{"formula": "hexagonal SrAuSb", "sg": "P63/mmc", "xc": "DFT-r2SCAN", "E_form [eV atom⁻¹]": -1.02}
{"formula": "rhombohedral HfSBr", "sg": "R3m", "xc": "r2SCAN+rVV10", "E_form [eV atom⁻¹]": -1.53}
{"formula": "monoclinic NaBiTi2O2F8", "sg": "C2", "xc": "r2SCANh", "E_form [eV atom⁻¹]": -3.23}
{"formula": "cubic Zr3Nb2MoO", "sg": "Fd-3m", "xc": "DFT-PBEsol", "E_form [eV atom⁻¹]": -0.85}